Calculated properties

HSE06 ΔSCF gives a Si atom (bonded to 1 H at 1.44 Å and 3 O at 1.61 to 1.64 Å; bonded to the added H; 2.6 Å into the amorphous SiO2 from the interface at the Si face (0001) of 4H-SiC) at an O vacancy with added 2 H (charge 0; 1.0 Å into the amorphous SiO2 from the interface at the Si face (0001) of 4H-SiC) in a stack of SiO₂ on the {0001} faces of 4H-SiC (remark: atoms' shifts narrowly missed their lab check; one small model of the interface; the frozen core made Si's shifts 12% too large in test molecules; includes this model's interface dipole) a ΔEB(Si 2p) relative to the mean EB inside the 4H-SiC without the defect of 1.47 eV.
PBEsol ΔSCF on HSE06 geometries predicts that a Si atom (bonded to 2 Si at 2.40 to 2.44 Å and 1 Ge at 2.46 Å; 0.0 Å from the defect's centre; 0.2 Å into the Si0.5Ge0.5 from the Si0.5Ge0.5/SiO2 interface at the channel's upper face) at a Si dangling bond (backed by two Si and one Ge) (charge -1; 0.2 Å into the Si0.5Ge0.5 from the Si0.5Ge0.5/SiO2 interface at the channel's upper face) in a stack of HfO₂/SiO₂ gate stack on Si₀.₅Ge₀.₅(001) biaxially strained to Si (remark: atoms' shifts narrowly missed their lab check; one small model of the interface; the alloy is an ordered stand-in; the frozen core made Si's shifts 12% too large in test molecules) has a ΔEB(Si 2p) with respect to the mean EB inside the Si₀.₅Ge₀.₅ without the defect of -1.00 eV, a Si 2p initial-state shift with respect to the average binding energy in the interior of the Si₀.₅Ge₀.₅ without the defect of -1.04 eV and a Si 2p core-level shift due to final-state screening, measured from the interior average of the Si₀.₅Ge₀.₅ with the defect absent of 0.04 eV.
HSE06 ΔSCF predicts that a Si atom (bonded to 4 O at 1.60 to 1.64 Å; 3.4 Å from the defect's centre; 1.2 Å into the amorphous SiO2 from the interface) at an O vacancy (charge 0; 2.9 Å into the amorphous SiO2 from the interface) in a stack of model 2 of the amorphous SiO₂/amorphous InGaZnO₄ heterostructure (remark: atoms' shifts narrowly missed their lab check; one small model of the interface; includes a wider rearrangement of the stack; atoms move off their sites; the carrier is trapped on other atoms nearby; the frozen core made Si's shifts 12% too large in test molecules) has a Si 2p binding energy shift relative to the average inside the defect-free amorphous SiO₂ of -0.45 eV.
HSE06 ΔSCF predicts that a Si atom (bonded to 4 O at 1.60 to 1.67 Å; 2.7 Å from the defect's centre; 2.4 Å into the amorphous SiO2 from the Si0.75Ge0.25/SiO2 interface at the channel's lower face) at interstitial H (charge +1; 2.8 Å into the amorphous SiO2 from the SiO2/HfO2 interface nearest the channel's lower face) in a stack of HfO2/SiO2 on Si0.75Ge0.25(001) strained to Si (remark: atoms' shifts narrowly missed their lab check; one small model of the interface; the alloy is an ordered stand-in; the frozen core made Si's shifts 12% too large in test molecules) has a ΔEB(Si 2p) relative to the same atom in the defect-free system of 0.35 eV.
r2SCAN ΔSCF on HSE06 geometries gives a Si atom (bonded to 4 O at 1.62 to 1.66 Å; 2.7 Å from the defect's centre; 4.4 Å into the amorphous SiO2 from the interface) at an O vacancy (charge +2; 6.2 Å into the amorphous SiO2 from the interface) in a stack of m-HfO₂(001)/a-SiO₂ heterostructure (remark: atoms' shifts narrowly missed their lab check; one small model of the interface; includes a wider rearrangement of the stack; atoms move off their sites; the frozen core made Si's shifts 12% too large in test molecules; not converged with the cell's size) a Si 2p binding energy shift relative to the average inside the defect-free amorphous SiO₂ of 0.97 eV.
r2SCAN ΔSCF predicts that interstitial Pt (Ptᵢ) in 4H-carborundum (4H polytype, charge -2, atom: Si with 2 C at 1.83 to 1.87 Å, 1 Pt at 2.15 Å and 3 Si at 2.42 to 2.59 Å, 2.1 Å from the defect) (remark: such values missed their lab check; the frozen core may make Si's shifts 10 to 20% too large) has a ΔEB(Si 2p) relative to the same site in the perfect lattice of -2.34 eV, a Si 2p BE shift referenced to the mean over Si sites in the pristine host of -2.36 eV, an initial-state contribution to the Si 2p core-level shift relative to the same site in the perfect crystal of -1.84 eV and a ΔEB(Si 2p) due to final-state effects (vs. the same site in the pristine host) of -0.50 eV.
r2SCAN ΔSCF predicts that a defect pair of an O vacancy and Y incorporated on the Zr sublattice (V_{O}–Y_{Zr}) in zircon-type ZrSiO₄ (charge -1, atom: Si with 3 O at 1.67 to 1.69 Å, 1.4 Å from the defect) (remark: such values missed their lab check; the frozen core may make Si's shifts 10 to 20% too large) has an EB(Si 2p) − EB(Si 2p, perfect crystal) of -1.51 eV, an initial-state Si 2p binding-energy shift with respect to the pristine crystal of -0.89 eV and a core-hole screening component of the silicon 2p XPS chemical shift vs. the defect-free crystal of -0.62 eV.
r2SCAN ΔSCF predicts that a Si atom (bonded to 3 O at 1.61 to 1.71 Å and 1 Si at 2.46 Å; 1.5 Å from the defect's centre; 3.0 Å into the amorphous SiO2 from the electrode's outer plane) at an O vacancy (3.9 Å into the amorphous SiO2 from the electrode's outer plane) in a stack of TiN(001)/amorphous SiO₂/TiN(001) with an excess of 1.7 O atoms nm⁻² (remark: atoms' shifts narrowly missed their lab check; one small model of the interface; the shift's zero is unsure by a few tenths of an eV; the frozen core made Si's shifts 12% too large in test molecules) has a ΔEB(Si 2p) relative to the mean EB 3 to 5.5 Å from the metal in amorphous SiO₂ without the defect of -1.22 eV.
PBEsol ΔSCF on HSE06 geometries predicts that a Si atom (bonded to 1 H at 1.46 Å and 3 O at 1.59 to 1.69 Å; bonded to the added H; 0.1 Å into the amorphous Al2O3 from the interface) at an O vacancy with added 2 H (charge +2; 0.4 Å into the amorphous Al2O3 from the interface) in a stack of amorphous Al2O3 on amorphous SiO2 (remark: atoms' shifts narrowly missed their lab check; one small model of the interface; includes a wider rearrangement of the stack; the frozen core made Si's shifts 12% too large in test molecules) has a ΔEB(Si 2p) relative to the same atom in the defect-free system of 1.11 eV, an initial-state component of the Si 2p CLS vs. the same atom in the defect-free cell of 1.19 eV and a Si 2p chemical shift due to final-state effects, relative to the same atom in the defect-free system of -0.08 eV.
r2SCAN ΔSCF on HSE06 geometries gives a Si atom (bonded to 2 O at 1.64 to 1.65 Å, 1 N at 1.70 Å and 1 Si at 2.38 Å; 1.5 Å from the defect's centre; 0.4 Å into the amorphous SiO2 from the interface) at an O vacancy (charge -1; spin moment 1 μB; 0.4 Å into the amorphous SiO2 from the interface) in a stack of Si₃N₄ with an overlayer of SiO₂ (remark: atoms' shifts narrowly missed their lab check; one small model of the interface; the mean of any spin-split line; the carrier is trapped on other atoms nearby; the frozen core made Si's shifts 12% too large in test molecules; includes this model's interface dipole) a Si 2p binding energy shift relative to the average inside the defect-free amorphous Si₃N₄ of -0.81 eV.
PBEsol ΔSCF on HSE06 geometries gives a Si atom (bonded to 1 H at 1.55 Å, 1 O at 1.73 Å and 3 Si at 2.41 to 2.46 Å; bonded to the added H; 0.6 Å into the Si from the interface) at interstitial H (charge -1; 0.3 Å into the Si from the interface) in a stack of SiO2 on Si(110) (remark: atoms' shifts narrowly missed their lab check; one small model of the interface; the frozen core made Si's shifts 12% too large in test molecules) a ΔEB(Si 2p) relative to the same atom in the defect-free system of -0.77 eV, an initial-state component of the Si 2p CLS vs. the same atom in the defect-free cell of -0.76 eV and a Si 2p chemical shift due to final-state effects, relative to the same atom in the defect-free system of -0.01 eV.
HSE06 ΔSCF on r2SCAN geometries predicts that a defect pair of an O vacancy and Si incorporated on the Y sublattice (V_{O}–Si_{Y}) in cubic yttrium(III) oxide (Ia3̄, No. 206) (charge +1, on the Y site with 6 O at 2.25 to 2.33 Å, atom: Si with 3 O at 1.73 to 1.74 Å, part of the defect) (remark: such values missed their lab check; the frozen core may make Si's shifts 10 to 20% too large) has a Si 2p core-level shift with respect to Si_Y in the +1 charge state of -1.50 eV.
PBEsol ΔSCF on HSE06 geometries predicts that a Si atom (bonded to 1 H at 1.51 Å, 1 O at 1.66 Å and 2 Si at 2.32 to 2.35 Å; bonded to the added H; 1.1 Å into the Si from the interface) at a regular Si-Si bond with added 2 H (charge +2; 0.6 Å into the Si from the interface) in a stack of Si4O5N2 on Si(001) (remark: atoms' shifts narrowly missed their lab check; one small model of the interface; the frozen core made Si's shifts 12% too large in test molecules) has a Si 2p CLS vs. the average BE inside defect-free Si of 1.71 eV, an initial-state (IS) core-level shift ΔEIS of Si 2p, with the mean binding energy inside the defect-free silicon taken as zero of 1.34 eV and a total minus initial-state Si 2p binding energy shift, both relative to the interior average of the defect-free Si of 0.37 eV.
HSE06 ΔSCF gives a Si atom (bonded to 4 N at 1.66 to 1.76 Å; 3.4 Å from the defect's centre; 3.3 Å into the amorphous Si3N4 from the interface at the N face (000-1) of GaN) at an N vacancy (charge -1; 4.0 Å into the amorphous Si3N4 from the interface at the N face (000-1) of GaN) in a stack of Si3N4 on the polar faces of GaN (remark: atoms' shifts narrowly missed their lab check; one small model of the interface; a bond of the stack has broken; the frozen core made Si's shifts 12% too large in test molecules) a Si 2p binding energy shift relative to the average inside the defect-free amorphous Si₃N₄ of -0.99 eV.
PBEsol ΔSCF on HSE06 geometries gives a Si atom (bonded to 4 N at 1.69 to 1.79 Å; 2.8 Å from the defect's centre; 3.1 Å into the amorphous Si3N4 from the interface) at interstitial H (charge +1; 4.2 Å into the amorphous Si3N4 from the interface) in a stack of Si₃N₄-covered Si(001) (remark: atoms' shifts narrowly missed their lab check; one small model of the interface; the frozen core made Si's shifts 12% too large in test molecules; includes this model's interface dipole) a Si 2p CLS vs. the average BE inside defect-free Si of 2.57 eV, an initial-state (IS) core-level shift ΔEIS of Si 2p, with the mean binding energy inside the defect-free silicon taken as zero of 1.29 eV and a total minus initial-state Si 2p binding energy shift, both relative to the interior average of the defect-free Si of 1.28 eV.
PBEsol ΔSCF on r2SCAN geometries gives a defect pair of a substitutional Te atom and a substitutional Pt atom (Te_{Si}–Pt_{Si}) in diamond cubic elemental silicon (charge +2, atom: Si with 3 Si at 2.33 to 2.35 Å and 1 Te at 2.59 Å, 2.6 Å from the defect) (remark: such values missed their lab check; one k-point can split like atoms by about 0.3 eV; the frozen core may make Si's shifts 10 to 20% too large) an EB(Si 2p) − EB(Si 2p, perfect crystal) of 0.99 eV.
r2SCAN ΔSCF predicts that S on O's site next to Si on Hf's site in monoclinic HfO2 (P21/c) (charge 0, on the O site with 4 Hf at 2.14 to 2.25 Å, atom: Si with 4 O at 1.67 to 1.84 Å and 1 S at 2.20 Å, part of the defect) (remark: such values missed their lab check; the frozen core may make Si's shifts 10 to 20% too large) has a Si 2p core-level shift with respect to Si_Hf in the 0 charge state of -0.29 eV, a Si 2p initial-state CLS vs. Si_Hf (q = 0) of 0.00 eV and a Si 2p XPS shift due to final-state effects (referenced to silicon substituting for hafnium in the 0 charge state) of -0.29 eV.
r2SCAN ΔSCF on HSE06 geometries predicts that a Si atom (bonded to 3 O at 1.58 to 1.71 Å and 1 N at 1.82 Å; 2.7 Å from the defect's centre; 0.9 Å into the amorphous SiO2 from the interface) at an O vacancy (charge +2; 1.4 Å into the amorphous SiO2 from the interface) in a stack of SiO₂ on (11̄00) GaN (remark: atoms' shifts narrowly missed their lab check; one small model of the interface; the frozen core made Si's shifts 12% too large in test molecules) has a Si 2p binding energy shift relative to the average inside the defect-free amorphous SiO₂ of 0.41 eV.